When Ga4InSb5 (R3m, rhombohedral) (+1.2% biaxial strain in the (0001) plane) is calculated with GGA-PBEsol, the atomic volume is 30.2 Å^3/atom.
When ScCl2Br (C2/m, monoclinic) is calculated with rVV10, the E_form is -2.24 eV atom⁻¹.
When Ni2PdIrSi2 (P4mm, tetragonal) is calculated with r2SCAN+SOC, the electronic DOS in a window of about ±0.2 eV centered on the Fermi energy is 0.363 states/eV per atom.
We ran MS2 on Sc2SeS (R-3m, rhombohedral) and found that its atomic volume is 18.9 Å^3/atom.
We ran r²SCAN on V4C2AsSe (P-6m2) and found that its electronic DOS in a window of about ±0.2 eV centered on the Fermi energy is 0.652 states/eV per atom.
When Nb2Mg4O9 (P6_3/m, hexagonal) is calculated with GGA-PBEsol (remark: without LO-TO splitting), the maximum zone-center phonon frequency (no LO-TO splitting) is 815 cm⁻¹.
When InScMgSi (Pmmm, orthorhombic) is calculated with GGA-PBEsol, the frequency of the lowest Γ-point optical mode (negative values denote imaginary frequencies) is 128.6 cm⁻¹, the electron-phonon mass enhancement parameter λ is 0.543 and the electron MFP at 300 K is 6.377 nm.
When B2 AlRh (Pm-3m, cubic) (+2% uniaxial strain along [110]) is calculated with HSE (remark: without LO-TO splitting), the maximum zone-center phonon frequency (no LO-TO splitting) is 296 cm⁻¹.
We ran DFT-LDA on Al4PSb3 (I-42m, tetragonal) (on the lattice of Al4AsSb3) and found that its frequency of the lowest Γ-point optical mode (negative values denote imaginary frequencies) is 78.75 cm⁻¹.
We ran GGA-PBEsol on NbBaO3 (Cmmm, orthorhombic) (on the lattice of SrNbO3) and found that its resistivity ρ at 300 K is 7.2 μΩ-cm.
We ran PET-MAD-S 1.6 (machine-learned potential) on PdSb2 (Pnnm) and found that its compression modulus is 81 GPa.
When ZrAuAl (F-43m) (+2% biaxial strain in the (001) plane, other dimensions held) is calculated with HSE, the calculated minimum direct energy gap is 0.781 eV.
We ran DFT-LDA on Ga4Pt3Y (P4/mmm, tetragonal) (remark: doubtful: it includes the strain energy of another functional's geometry) and found that its E_form is -0.79 eV atom⁻¹.
When In2ZnS2Se2 (P1, triclinic) is calculated with MACE-MPA-0 (machine-learned potential), the atomic volume is 26.9 Å^3/atom.
We ran PET-OMat-S (machine-learned potential) on Ti3Si4 (I4/mmm, tetragonal) and found that its atomic volume is 14.8 Å^3/atom.
When Mg2Ge2PBi3 (C2, monoclinic) (+2.25% shear strain between [001] and [010]) is calculated with r²SCAN, the strain energy per atom is 0.902 meV atom⁻¹ and the shear stress component is 0.429 GPa.
When Ag2TaAsO6 (P-1) (on the lattice of Ag2VAsO6) is calculated with HISS, the calculated VBM–CBM gap is 4.12 eV.
We ran r²SCAN on Pb2HgMgP4 (I-4, tetragonal) and found that its atomic volume is 26.7 Å^3/atom.
When TaTiGe (Pmmn, orthorhombic) is calculated with PET-OMAD-S (machine-learned potential), the E_form is -0.50 eV atom⁻¹.
We ran GGA-PBEsol on KCoO2 (P4/nmm) (+2% biaxial strain in the (001) plane, other dimensions held) (remark: not the ground state) and found that its frequency of the lowest Γ-point optical mode (negative values denote imaginary frequencies) is 94.66 cm⁻¹.
When ThLaN2I (P2_1/m, monoclinic) (at 2 GPa) is calculated with HISS+SOC, the calculated VBM–CBM gap is 3.19 eV.
When ZnSc2Zr3 (P4/mmm, tetragonal) is calculated with GGA-PBEsol, the E_form is -0.07 eV atom⁻¹.
We ran DFT-LDA on TiZrTe4 (P2/m, monoclinic) (-1% uniaxial strain along [001]) and found that its calculated VBM–CBM gap is 0.00 eV.
When H2AlI5 (P1, triclinic) is calculated with HSEsol, the calculated minimum direct energy gap is 4.605 eV.